Computed values

C (Fd-3m), Ga on C's site, in its lowest form at each charge / HSE (remark: a charge isn't stable at this strain) / charge transition level ε(+1/0) relative to the VBM at +2% biaxial strain in the (001) plane, most favorable defect orientation -0.150 eV
diamond cubic Si (Fd-3m), interstitial Cl, in its lowest form at each charge / HSE (remark: a charge isn't stable at this strain) / charge transition level ε(+1/0) relative to the VBM at +2% biaxial strain in the (001) plane, most favorable defect orientation 0.871 eV
zinc-blende SiGe (No. 216), P_Ge-Oᵢ pair, an ordered alloy, in its lowest form at each charge / HSE (remark: a charge isn't stable at this strain; not checked against measurements) / charge transition level ε(+1/-1) relative to the VBM at +2% biaxial strain in the (001) plane, most favorable defect orientation 0.821 eV
3C-SiC (F-43m), B on C's site next to B on Si's site, in its lowest form at each charge / HSE (remark: a charge isn't stable at this strain; not checked against measurements) / charge transition level ε(+1/0) relative to the VBM at +2% biaxial strain in the (001) plane, most favorable defect orientation -0.072 eV